With optB88-vdW, we obtain for a Mg-on-Sc substitution (Mg_Sc) (14-fold site) in Sc3VRu4 (P4/mmm, #123) (sublattice concentration 1/12) a density of states within about 0.4 eV of the Fermi level of 0.645 states/eV per atom. Calculations on Mg4Pd6SnPb (C2/m) with PBEsol yield a formation energy of -0.63 eV per atom. Calculations on Ca3Sn5 (Cmcm, #63) with HISS yield a volume of 28.5 Å³ per atom. With r2SCAN, we obtain for Nb3Cu (Pm-3n, #223) a volume of 16.6 Å³ per atom. With r2SCAN, we obtain for an Ag-on-Pt substitution (Ag_Pt) in MgPt2Ga (P4/mmm, #123) (sublattice concentration 1/16) a density of states within about 0.4 eV of the Fermi level of 0.278 states/eV per atom. Calculations on Ga substituting for Cd (3-fold site) in KCd4P3 (R-3m) (1 in 16) with r²SCAN+D4 (remark: doubtful) yield a substitution energy of 0.50 eV. With r2SCAN, we obtain for a (11-20) film of BaSr2Cu (about 9 Å thick (on the ordered crystal's own axes), with K for the outermost Ba) a work function of 2.41 eV. Calculations on a neutral C vacancy (site 3 of 3) in GeSi2C3 (Cm) (54-atom cell, from the pure elements) with HSE06 yield a formation energy of 2.78 eV. With HSE06, we obtain for a S-on-O substitution (S_O) (4-fold site) in Mg2BiVO6 (Cmcm, #63) (sublattice concentration 1/24) a theoretical widest gap near the Fermi level of 4.176 eV and a theoretical gap between filled and empty levels of 4.176 eV. With HSE06, we obtain for a neutral Sc-on-Pd antisite (next to 3 Al, 6 Pd and 5 Sc) in Sc2Pd3Al (P-3m1) (48-atom cell, from the pure elements) (remark: doubtful: it includes the strain energy of another functional's geometry) a formation energy of 2.44 eV. Calculations on Zn3SSeTe (Imm2, #44) with r2SCAN yield a mean electron effective mass of 0.14 electron masses. With HISS, we obtain for a thin (001)-oriented layer of Mg5In2Sn2 (thickness ≈ 12 Å, indices referred to the ordered cell) a theoretical band gap of 0.00 eV.